Formula, Symmetry, Theory, Result
sulvanite-type Cu3TaTe4, -, r²SCAN+rVV10, formation enthalpy -0.29 eV atom⁻¹
Sm3Mg2Al (10-12), No. 164, r2SCAN, WF 3.57 eV